Computed values

Within r2SCAN+D3(BJ), HfPtSe4 (P2/m, monoclinic) (+1% biaxial strain in the (100) plane, other dimensions held) is found to have an average nearest-neighbor distance of 2.571 Å, a d_min(Hf–first shell) of 2.664 Å and a longest Hf–neighbour distance in the first coordination sphere of 2.675 Å.
Within PBE, Hf3P2S3 (P-62m) (on the lattice of Hf3As2S3) is found to have an average nearest-neighbor distance of 2.586 Å and a P-site bond length averaged over the 6 nearest neighbours of 2.865 Å.
RhCo (P-6m2, hexagonal) (+1.5% biaxial strain in the (11-20) plane, other dimensions held) was studied in PBEsol, where its average nearest-neighbor distance equals 2.595 Å, its d_min(Rh–first shell) equals 2.595 Å and its longest Rh–neighbour distance in the first coordination sphere equals 2.649 Å.
CaLa2FeO6 (R-3, rhombohedral) (+1% uniaxial strain along [0001], other dimensions held) was studied in PBEsol, where its average nearest-neighbor distance equals 2.028 Å, its d_min(Fe–first shell) equals 1.895 Å and its longest Fe–neighbour distance in the first coordination sphere equals 1.895 Å.
An ultrathin sheet of WMo2S6 (+2.4% biaxial strain in its plane) was studied in PBEsol, where its average nearest-neighbor distance equals 2.408 Å, its separation of the outermost nuclei along the surface normal equals 3.075 Å, its d_min(Mo–first shell) equals 2.407 Å and its longest Mo–neighbour distance in the first coordination sphere equals 2.419 Å.
LaB6 (Pm-3m) (+1.5% uniaxial strain along [001], other dimensions held) was studied in r2SCAN, where its average nearest-neighbor distance equals 1.869 Å, its d_min(La–first shell) equals 3.055 Å and its longest La–neighbour distance in the first coordination sphere equals 3.073 Å.
Within PBEsol, Pd3PtGe2Si2 (Pm, monoclinic) (+1% uniaxial strain along [100], other dimensions held) is found to have an average nearest-neighbor distance of 2.462 Å, a d_min(Ge–first shell) of 2.487 Å and a longest Ge–neighbour distance in the first coordination sphere of 2.921 Å.
Mg3CdZn2O6 (Cm) (+2.4% biaxial strain in the (001) plane, other dimensions held) was studied in PBEsol, where its average nearest-neighbor distance equals 2.015 Å, its d_min(Mg–first shell) equals 1.970 Å and its longest Mg–neighbour distance in the first coordination sphere equals 2.045 Å.
NaLaTi2O6 (P4/mmm, tetragonal) (+1.12% shear strain between [110] and [001]) was studied in PBEsol, where its average nearest-neighbor distance equals 2.075 Å, its d_min(O–first shell) equals 1.879 Å and its longest O–neighbour distance in the first coordination sphere equals 2.017 Å.
Na2PtO3 (Fddd, orthorhombic) (-3% biaxial strain in the (001) plane, other dimensions held) was studied in PBE, where its average nearest-neighbor distance equals 2.126 Å, its d_min(O–first shell) equals 2.054 Å and its longest O–neighbour distance in the first coordination sphere equals 2.352 Å.
Within rev-vdW-DF2, CrSSe (P3m1, trigonal) (+1% biaxial strain in the (0001) plane, other dimensions held) is found to have an average nearest-neighbor distance of 2.403 Å, a d_min(Cr–first shell) of 2.327 Å and a longest Cr–neighbour distance in the first coordination sphere of 2.512 Å.
Within PBEsol, CsMgBr3 (P6_3/mmc, hexagonal) (on the lattice of CsCdBr3) is found to have an average nearest-neighbor distance of 2.910 Å and a Mg-site bond length averaged over the 6 nearest neighbours of 2.684 Å.
Within PBE, LuAgF4 (R-3m, rhombohedral) (remark: doubtful) is found to have an average nearest-neighbor distance of 2.275 Å, a cell length a of 3.934 Å, a unit-cell edge length c of 20.12 Å and a Lu-site bond length averaged over the 8 nearest neighbours of 2.275 Å.
SnCdS2 (Pm, monoclinic) (on the lattice of SnZnS2) was studied in rVV10, where its average nearest-neighbor distance equals 2.542 Å and its Cd-site bond length averaged over the 3 nearest neighbours equals 2.517 Å.
An ultrathin sheet of ordered In0.5Ga0.5Se was studied in PBEsol, where its average nearest-neighbor distance equals 2.556 Å, its separation of the outermost nuclei along the surface normal equals 5.080 Å, its cell length a equals 3.873 Å and its Se-site bond length averaged over the 3 nearest neighbours equals 2.558 Å.
NaLiTiCoO4 (Cm, monoclinic) (+1.5% shear strain between [001] and [010]) was studied in PBE, where its average nearest-neighbor distance equals 2.008 Å, its d_min(Na–first shell) equals 2.295 Å and its longest Na–neighbour distance in the first coordination sphere equals 2.407 Å.
ordered Hf0.25Zr0.75O2 (Pmm2, orthorhombic) (+2.25% shear strain between [100] and [010]) was studied in PBE, where its average nearest-neighbor distance equals 2.073 Å, its d_min(Zr–first shell) equals 2.074 Å and its longest Zr–neighbour distance in the first coordination sphere equals 2.081 Å.
FeNiB2 (I-4m2, tetragonal) (+3.6% biaxial strain in the (100) plane, other dimensions held) was studied in PBE, where its average nearest-neighbor distance equals 2.005 Å, its d_min(B–first shell) equals 1.810 Å and its longest B–neighbour distance in the first coordination sphere equals 1.847 Å.
Within LDA, an ultrathin sheet of MnPS3 is found to have an average nearest-neighbor distance of 2.120 Å, a separation of the outermost nuclei along the surface normal of 2.845 Å, a cell length a of 5.682 Å and a first-shell ⟨d⟩ at the S site of 2.072 Å.
Within PBE, HfVN2 (P4/mmm, tetragonal) (on the lattice of HfNbN2) is found to have an average nearest-neighbor distance of 2.238 Å and a V-site bond length averaged over the 6 nearest neighbours of 2.239 Å.
ZrTi2GeO8 (Cm) (+4.5% shear strain between [100] and [010]) was studied in LDA, where its average nearest-neighbor distance equals 1.901 Å, its d_min(O–first shell) equals 1.837 Å and its longest O–neighbour distance in the first coordination sphere equals 2.135 Å.
Within PBEsol, a sheet of Nb3Se4S2 is found to have an average nearest-neighbor distance of 2.511 Å, a separation of the outermost nuclei along the surface normal of 3.378 Å, a cell length a of 5.860 Å, a b of 10.15 Å and a Nb-site bond length averaged over the 6 nearest neighbours of 2.544 Å.
Within PBEsol, an ultrathin sheet of In2Ga2SSe3 (+0.75% biaxial strain in its plane) is found to have an average nearest-neighbor distance of 2.466 Å, a separation of the outermost nuclei along the surface normal of 5.146 Å, a d_min(In–first shell) of 2.560 Å and a longest In–neighbour distance in the first coordination sphere of 2.653 Å.
Au3Ag2Sn (C2/m, monoclinic) (+2.4% biaxial strain in the (001) plane, other dimensions held) was studied in PBEsol, where its average nearest-neighbor distance equals 2.846 Å, its d_min(Au–first shell) equals 2.825 Å and its longest Au–neighbour distance in the first coordination sphere equals 3.141 Å.
Within PBEsol, Ni4AlAs3 (P-6m2, hexagonal) (-1.5% uniaxial strain along [0001], other dimensions held) is found to have an average nearest-neighbor distance of 2.373 Å, a d_min(Ni–first shell) of 2.349 Å and a longest Ni–neighbour distance in the first coordination sphere of 2.458 Å.
rock-salt BaS (Fm-3m) (on the lattice of BaSe) was studied in PBEsol, where its average nearest-neighbor distance equals 3.290 Å and its S-site bond length averaged over the 6 nearest neighbours equals 3.290 Å.
MoAsI (Pnma, orthorhombic) (+1% biaxial strain in the (001) plane, other dimensions held) was studied in PBE+D3(BJ), where its average nearest-neighbor distance equals 2.624 Å, its d_min(As–first shell) equals 2.586 Å and its longest As–neighbour distance in the first coordination sphere equals 2.887 Å.
Y2O3 (P-3m1, trigonal) (on the lattice of La2O3) was studied in PBE, where its average nearest-neighbor distance equals 2.436 Å and its Y-site bond length averaged over the 7 nearest neighbours equals 2.539 Å.
Zr2CoCu (Pm, monoclinic) (+1.5% uniaxial strain along [001], other dimensions held) was studied in PBEsol, where its average nearest-neighbor distance equals 2.631 Å, its d_min(Co–first shell) equals 2.589 Å and its longest Co–neighbour distance in the first coordination sphere equals 2.777 Å.
CaNbO2S (P4/mmm, tetragonal) (on the lattice of SrNbO2S) was studied in LDA, where its average nearest-neighbor distance equals 2.256 Å and its Ca-site bond length averaged over the 12 nearest neighbours equals 3.044 Å.
YMg (Pm-3m, cubic) (on the lattice of YZn) was studied in PBEsol, where its average nearest-neighbor distance equals 3.046 Å and its Mg-site bond length averaged over the 8 nearest neighbours equals 3.046 Å.
Within PBE, In4SbBi3 (Pmma, orthorhombic) (+6.75% shear strain between [100] and [001]) is found to have an average nearest-neighbor distance of 3.090 Å, a d_min(Sb–first shell) of 3.052 Å and a longest Sb–neighbour distance in the first coordination sphere of 3.058 Å.